Simulation summary

Formula & Space group & Case & Theory & Thermopower at 600 K for a doping level of 1e+18 cm⁻³ [uV/K] & Thermopower at 600 K for a doping level of 1e+19 cm⁻³ [uV/K] & Thermopower at 600 K for a doping level of 1e+20 cm⁻³ [uV/K] \\
\hline
BaGeSi3O9 & P-6c2 & electrons & r2SCAN + spin-orbit coupling & -505 & -309 & -132 \\